{"formula": "interstitial O near the interface of amorphous HfO2 on monolayer WS2", "case": "0.1 Å into the monolayer WS2 from interface 1, bonded to 1 S at charge 0, bonded to 1 H + 1 Hf at charge -2", "xc": "HSE06+D3(BJ)", "remark": "one site in one model; the defect moves or rebonds away from this site; this method missed its lab check", "U_eff (q = -1) [eV]": -1.64}
{"formula": "Si₃₀B₈O₇₂ model of borosilicate glass with four B for every 15 Si", "case": "one triplet O2 molecule, at one cell's bottleneck, in a ring of 7 Si, 3 B and 10 O atoms, centred 2.49 Å from the nearest atom of the undisturbed glass, closest contact O to O 2.65 Å", "xc": "r²SCAN+rVV10", "remark": "not checked against measurements; the glass is a bond-switching model; the search can miss sites where the gas takes an electron or reacts", "permeation energy barrier ΔE_perm (top of the easiest pathway through the glass, with the free gas as zero) [eV]": 0.12, "bottleneck energy of the easiest diffusion path through the glass, relative to the most stable site [eV]": 0.42, "change in the permeation barrier due to zero-point motion [eV]": 0.04}
{"formula": "4H-SiC", "case": "As–B complex (AsSi–BSi), 4H, 0 charge state, two Si sites coordinated by 4 C (1.88–1.89 Å) and by 4 C (1.89–1.90 Å) respectively", "xc": "r2SCAN", "q_Bader(C) for one atom 1.1 Å from the defect center [e]": -2.07, "C Bader charge (mean of 2 atoms, 2.3 Å from defect centre) [e]": -2.58, "C Bader charge (mean of 2 atoms, 2.5 Å from defect centre) [e]": -2.25, "q_Bader(Si) for one atom 2.6 Å from the defect center [e]": 2.72, "q_Bader(C) for one atom 3.1 Å from the defect center [e]": -2.57, "q_Bader(C) for one atom 3.3 Å from the defect center [e]": -2.26}
{"formula": "(111) face of bare platinum", "case": "ordered monolayer of the carboxylic acid C9H18O2 (R-COOH → RCOO* + ½ H2, R = octyl), 4.28 × 10¹⁴ molecules/cm², 2 per cell", "xc": "rev-vdW-DF2", "remark": "this kind of calculation missed its lab check; such changes were mostly too negative", "work function shift ΔΦ on coating [eV]": -2.08}
{"formula": "SiO₂-covered 4H-SiC(112̄0)", "case": "Si atom (bonded to 4 C at 1.87 to 1.93 Å; 3.0 Å from the defect's centre; 3.8 Å into the 4H-SiC from the interface) at a Si vacancy (charge +1; spin moment 1 μB; 2.2 Å into the 4H-SiC from the interface) in a stack", "xc": "PBEsol ΔSCF on HSE06 geometries", "remark": "atoms' shifts narrowly missed their lab check; one small model of the interface; includes a wider rearrangement of the stack; atoms move off their sites; the frozen core made Si's shifts 12% too large in test molecules", "ΔE_init(Si 2p) relative to the mean binding energy inside defect-free 4H-SiC [eV]": 0.46, "screening term in ΔEB(Si 2p), with the mean line inside the defect-free 4H-SiC taken as zero [eV]": -0.03}
{"formula": "corundum (Al₂O₃)", "case": "C–Zn complex (CAl–ZnAl), charge -1, spin 1/2, about C1 symmetry, nucleus: Al with 6 O at 1.75 to 2.12 Å, 3.09 Å from the atom with the most spin", "xc": "r²SCAN on HSE06 geometries", "remark": "the sign means little, as η is near 1", "²⁷Al CQ [MHz]": -7.52}
{"formula": "bare Ru(0001)", "case": "surface Ru atom (bonded to 9 Ru, and to 2 C of the adsorbate; 0.1 Å above the adsorbate-free surface's top heavy atom; one of 2 alike) beside intact adsorbed (benzene)(1,3-cyclohexadiene)ruthenium, coverage 0.99 per nm²", "xc": "r²SCAN on r²SCAN+rVV10 geometries", "remark": "partly dissociated, with a bond stretched by over 18%", "initial-state Bader charge of Ru (no core hole) [e]": 0.07, "final-state Bader charge of Ru, including the core-hole charge [e]": -0.23}
{"formula": "monoclinic HfO₂", "sg": "#14", "case": "S–Sn complex (SO–SnHf), charge +4, at a 3-fold site of O, C1 symmetry, local vibrational mode: the 2nd highest of 2, mainly a stretch of O-S", "xc": "RPBE at r²SCAN's lattice", "remark": "its lab check passed, but had no case like this", "harmonic vibrational frequency [cm⁻¹]": 837}